## langasite-type Ba3Ga3TaSi2O14
DFT-r2SCAN results
computed E_gap: 4.5 eV